We ran DFT (LDA) on 3L MoS2 (AbA/CaC/AcA) (sites lettered from the bottom, anions in capitals) (remark: not checked against measurements) and found that its valence-band maximum (VBM) vs. vacuum above the slab is -5.480 eV and its CB edge position vs. top vacuum level is -4.539 eV.